{"formula": "Hf6GaBi2", "sg": "P-62m", "case": "neutral hafnium vacancy (11-fold site), 27-atom cell", "xc": "DFT-PBEsol", "near-Fermi-level density of states (DOS, window half-width ≈ 0.4 eV) [states/eV per atom]": 0.546}
{"formula": "AgNCS", "sg": "P21/m", "xc": "r2SCAN+D3(BJ)", "electron effective mass [m_0]": 0.60}
{"formula": "V3CrAl2C2", "sg": "P3m1", "case": "(11-20) surface plane, 5.7 Å film", "xc": "DFT-r2SCAN", "remark": "doubtful", "work function [eV]": 4.05}
{"formula": "Sc4CoNi3", "sg": "P4/mmm", "case": "(110) surface plane, 4.4 Å film", "xc": "DFT-PBEsol", "specific surface energy [J m⁻²]": 1.44}
{"formula": "KNaCu2Te2", "sg": "P-3m1", "case": "(11-20) surface plane, 6.6 Å film", "xc": "DFT-r2SCAN", "specific surface energy [J m⁻²]": 0.43}
{"formula": "HfGe2", "sg": "C2/c", "case": "tantalum substituting for hafnium, 1 in 10", "xc": "DFT-r2SCAN", "a-axis lattice constant [Å]": 3.784, "b-axis lattice constant [Å]": 14.96, "unit cell dimension c [Å]": 3.746, "average distance from the impurity site to the 10 nearest atoms [Å]": 2.844, "change in cell volume per atom [%]": -0.653}
{"formula": "Ba2MgZn3Al4", "sg": "P-4m2", "case": "neutral zinc vacancy (5-fold site), 30-atom cell", "xc": "DFT-r2SCAN", "near-Fermi-level density of states (DOS, window half-width ≈ 0.4 eV) [states/eV per atom]": 0.481}
{"formula": "Ti2Pt2GaSb", "sg": "I-42d", "case": "vanadium substituting for titanium, 1 in 8", "xc": "r2SCAN+rVV10", "cell spin magnetic moment [μB]": 1, "maximum local spin moment [μB]": 1.540}
{"formula": "RbKHgTe", "sg": "F-43m", "case": "strontium substituting for potassium, 1 in 8", "xc": "DFT-PBEsol", "remark": "doubtful: the moment doesn't fit the electron count, so bands are partly filled on this k-mesh", "cell spin magnetic moment [μB]": 0.628, "maximum local spin moment [μB]": 0.026}
{"formula": "La4N2Se3", "sg": "C2/c", "case": "antimony substituting for selenium (14-fold site), 1 in 12", "xc": "PET-OMat-S+D3(BJ) (machine-learned potential)", "substitutional energy [eV]": 3.21}
{"formula": "Ti3FeN", "sg": "Cmcm", "case": "(110) surface plane, 8.6 Å film", "xc": "DFT-PBEsol", "near-Fermi-level density of states (DOS, window half-width ≈ 0.2 eV) [states/eV per atom]": 0.815}
{"formula": "Hf2ZrCo3", "sg": "P4/mmm", "case": "iridium substituting for cobalt (14-fold site), 1 in 12", "xc": "PBEsol+DMFT", "max. long-lived d moment (PM state) [μB]": 0.725, "largest instantaneous d-electron local moment [μB]": 1.565}
{"formula": "Cr8Ru", "sg": "I4/mmm", "xc": "DFT (LDA)", "near-Fermi-level density of states (DOS, window half-width ≈ 0.2 eV) [states/eV per atom]": 0.981}
{"formula": "ScFe2Al4", "sg": "I4/mmm", "case": "thallium substituting for aluminum, 1 in 16", "xc": "DFT-r2SCAN", "a-axis lattice constant [Å]": 6.501, "unit cell dimension c [Å]": 5.038, "average distance from the impurity site to the 9 nearest atoms [Å]": 2.758, "change in cell volume per atom [%]": 2.590}
{"formula": "Ca2MgO3", "sg": "Immm", "case": "(001) surface plane, 4.9 Å film", "xc": "DFT-HSE06", "calculated bandgap energy [eV]": 2.44}
{"formula": "NiBi2O6", "sg": "Pnnm", "xc": "PBEsol+DMFT", "max. long-lived d moment (PM state) [μB]": 0.237, "largest instantaneous d-electron local moment [μB]": 1.249}
{"formula": "ScMoC2", "case": "(11-20) slab, about 8 Å thick (on the ordered crystal's own axes)", "xc": "DFT-HSE06", "work function [eV]": 3.59}
{"formula": "FeCo8", "sg": "I4/mmm", "case": "(100) surface plane, 3.7 Å film", "xc": "DFT-r2SCAN", "remark": "doubtful: it includes the strain energy of another functional's geometry", "specific surface energy [J m⁻²]": 2.66}
{"formula": "Co2AlSi2", "sg": "P-3m1", "case": "Sn substituting for Si, 1 in 18", "xc": "r2SCAN+SOC", "near-Fermi-level density of states (DOS, window half-width ≈ 0.4 eV) [states/eV per atom]": 0.330}
{"formula": "CdHg3ZnSe5", "sg": "Imm2", "xc": "DFT-r2SCAN", "a-axis lattice constant [Å]": 4.276, "b-axis lattice constant [Å]": 4.276, "unit cell dimension c [Å]": 30.55, "crystallographic density D_x [g/cm³]": 6.984, "⟨d_NN⟩ [Å]": 2.609, "minimum atomic pair distance r_min [Å]": 2.492}
{"formula": "MgIn7", "sg": "Fm-3m", "case": "aluminum substituting for magnesium, 1 in 4", "xc": "AM05", "remark": "doubtful", "near-Fermi-level density of states (DOS, window half-width ≈ 0.4 eV) [states/eV per atom]": 0.527}
{"formula": "In2SeS", "sg": "Imm2", "case": "neutral indium vacancy (site 1 of 4), 32-atom cell, from the pure elements", "xc": "rVV10", "formation energy E_f [eV]": 2.47}
{"formula": "ThSiSe", "sg": "I4/mmm", "case": "nickel substituting for silicon, 1 in 10", "xc": "HSE12", "remark": "doubtful", "near-Fermi-level density of states (DOS, window half-width ≈ 0.4 eV) [states/eV per atom]": 0.172}
{"formula": "CsRbNaAs", "sg": "P63mc", "xc": "DFT-r2SCAN", "electron effective mass [m_0]": 0.16}